Simulation summary

r²SCAN gives SrAuGe [P6₃/mmc] a calculated energy gap including spin-orbit interaction of 0.00 eV.
r²SCAN+rVV10 gives 3R-Ta2CS2 [R-3m] a volume-normalized absorption cross section of a small nanosphere in water (400–700 nm) of 12 μm²/μm³ and a volume-normalized absorption cross section of a small nanosphere in water (700–1350 nm) of 12 μm²/μm³.
r²SCAN predicts that ordered RbW₀.₅Mo₀.₅N₂ [I4̄] has a shortest W–N bond length of 1.88 Å, a shortest Mo–N bond length of 1.89 Å and a shortest Rb–N bond length of 3.21 Å.
r²SCAN+rVV10 predicts that CsLuMnSe3 [Cmcm] has a highest spin moment in any atom-centred sphere of 4.11 μ_B.
r²SCAN+U+rVV10 gives LiCrBr₄ [P2/m] an in-plane me* of 1.9 m₀, a conduction-band density-of-states effective mass of 9.5 m₀, an effective DOS Nc (T = 300 K) of 7.3e+20 per cm³, an energy offset of the next same-spin conduction band of 0.34 eV, a hole effective mass mp* of 1.7 m₀ and an effective mass of holes within the layers of 1.2 m₀.
r²SCAN gives Mg₁₄ZnAl [Amm2] a worst-axis resistivity scaling figure of merit ρ0 × λ of 13.5 ×10⁻¹⁶ Ω m².
HSE06 gives La₂BiO₅ [C2] a calculated minimum vertical gap between the valence and conduction bands of 2.49 eV, a calculated energy gap including spin-orbit interaction of 2.02 eV and a calculated SOC-corrected minimum direct gap of 2.45 eV.
r²SCAN+rVV10 gives C₆H₈Cu₂I₂N₂ [P1̄] a B/G of 2.47, a vl of 2.75 km/s, a vt of 1.41 km/s, a mean acoustic wave velocity of 1.58 km/s, a Debye temperature θD of 203 K and a κL,min of 0.58 W/(m·K).
r²SCAN+rVV10 gives CoNb₄Te₄ [Pbam] a cobalt electric field gradient (Vzz) of -1.53 ×10²¹ V/m², a Co quadrupolar asymmetry parameter ηQ of 0.09, an abs(CQ) for Co of 15.5 MHz and a position of the highest-frequency peak in the cobalt NQR spectrum of 3.33 MHz.
r²SCAN gives Mn₅Pd₁₀In₄Sb [R3̄m] a D(EF) with spin-orbit interaction of 0.40 per eV per atom.
r²SCAN predicts that LaYCuAg [P4mm] has an optical reflectivity R at 450 nm of 52 %, an optical reflectivity R at 550 nm of 44 %, an optical reflectivity R at 633 nm of 53 % and an optical reflectivity R at 650 nm of 54 %.
r²SCAN+rVV10 shifted to the HSE06 gap gives Rb2La2PaS6 [C2/m] a calculated excess of the optical onset over the energy gap of 0.02 eV, an optical absorption edge at 10 μm⁻¹ (direct transitions only) of 2.16 eV, a 589 nm absorption coefficient due to k-conserving transitions of 4.1 per μm and an ideal solar conversion efficiency of a 0.5 micron thick PV cell without phonon-assisted absorption of 17.4 %.
r²SCAN predicts that V₂Pd₉Al [P4/mmm] has a d ln M/d ln V of 1.86 and a bulk modulus (K) of 184 GPa.
r²SCAN gives CaB₂C₂ [I4/mcm] a linear pressure coefficient of Eg of -13.0 meV/GPa, a calculated hydrostatic deformation potential of the gap (dE_g/dlnV) of 1.45 eV, a calculated direct band gap deformation potential ∂Eg,dir/∂ln V of -0.37 eV and a bulk modulus (K) of 112 GPa.
r²SCAN gives MgPtIn5 [P4/mmm] a Bader volume averaged over Mg sites of 8.2 Å^3, a Bader volume averaged over Pt sites of 25.4 Å^3 and a Bader volume averaged over In sites of 25.8 Å^3.
r²SCAN+rVV10 gives BaMnS₂ [Pnma] a conduction-band density-of-states effective mass of 0.76 m₀, an effective DOS Nc (T = 300 K) of 1.7e+19 per cm³, an energy offset of the next same-spin conduction band of 0.29 eV, a hole effective mass mp* of 2.2 m₀, a density of states effective mass of holes of 3.8 m₀ and a valence-band effective DOS at 300 K of 1.9e+20 per cm³.
r²SCAN gives Sc2C [P63/mmc] a density of states at the Fermi energy of 0.45 per eV per atom.
HSE06 predicts that Bi₃IrO₇ [P1̄] has an effective mass of electrons of 0.46 m₀.
r²SCAN+U gives NaMo2O2(PO4)(P2O7) [P21/c] a conduction-band density-of-states effective mass of 5.1 m₀, an effective DOS Nc (T = 300 K) of 2.9e+20 per cm³, an energy offset of the next same-spin conduction band of 0.00 eV, a spin splitting between the conduction band edges of 0.12 eV, a hole effective mass mp* of 3.5 m₀ and a density of states effective mass of holes of 3.2 m₀.
r²SCAN+rVV10 gives C₁₇H₁₅N₃OS [P1̄] an average net Bader charge per C atom of 0.18 e, an average net Bader charge per H atom of 0.05 e, an average net Bader charge per O atom of -1.15 e, an average net Bader charge per N atom of -0.96 e and an average net Bader charge per S atom of 0.18 e.
r²SCAN predicts that BaAgAu₂ [R3̄m] has a stiffness coefficient c11 of 99.6 GPa, a stiffness coefficient c12 of 51.9 GPa, a stiffness coefficient c13 of 33.1 GPa, a stiffness coefficient c33 of 73.7 GPa, a stiffness coefficient c44 of 20.5 GPa and a stiffness coefficient c14 of 9.3 GPa.
r²SCAN gives Cu6FeTiSe8 [P-42m] a Bader volume averaged over Cu sites of 14.5 Å^3, a Bader volume averaged over Fe sites of 11.3 Å^3, a Bader volume averaged over Ti sites of 9.9 Å^3 and a Bader volume averaged over Se sites of 30.0 Å^3.
r²SCAN gives CaYIn₂ [Fm3̄m] a plasma energy ħω_p of 4.94 eV, an rms Fermi velocity ⟨v_F²⟩^(1/2) of 7.42 ×10⁵ m/s and a ρ0 × λ of 15.5 ×10⁻¹⁶ Ω m².
r²SCAN gives LaPdGe2 [Immm] a real permittivity ε′ at 633 nm of 1.4 and an imaginary part of the relative permittivity at 633 nm of 18.
HSE06 gives Ag₂PbCdF₈ [I4̄m2] a calculated E_gap of 0.81 eV.
r²SCAN+rVV10 gives BaAcSbTe [R3m] a conduction-band density-of-states effective mass of 0.84 m₀, an effective DOS Nc (T = 300 K) of 1.9e+19 per cm³, a splitting between the lowest and second-lowest conduction bands of 2.28 eV, a hole effective mass mp* of 0.58 m₀, a density of states effective mass of holes of 0.96 m₀ and a valence-band effective DOS at 300 K of 2.4e+19 per cm³.
r²SCAN predicts that ordered ZrNiCuGa₀.₅Al₀.₅ [P4̄m2] has a nickel electric field gradient (Vzz) of 0.34 ×10²¹ V/m², a Ni quadrupolar asymmetry parameter ηQ of 0.94, an abs(CQ) for Ni of 1.35 MHz, a position of the highest-frequency peak in the nickel NQR spectrum of 0.765 MHz, a copper electric field gradient (Vzz) of -0.37 ×10²¹ V/m² and a Cu quadrupolar asymmetry parameter ηQ of 0.97.
r²SCAN gives Y4Mg [I4/mmm] a compression modulus of 41 GPa.
r²SCAN predicts that SrAu4Sb [F-43m] has a calculated E_gap of 0.00 eV.
r²SCAN gives La11Rh4Ga9 [Cmmm] a minimum Ga–Ga interatomic distance of 2.76 Å, a shortest Rh–Ga bond length of 2.79 Å, a shortest La–Rh bond length of 2.80 Å and a shortest La–Ga bond length of 3.25 Å.
r²SCAN+rVV10 predicts that MgMnTe₂ [P4̄m2] has an ab-plane hole mass of 2.1 m₀ and a c-axis hole mass mh,c of 1.6 m₀.
r²SCAN gives PdPt6Zn [P4/mmm] a compression modulus of 243 GPa.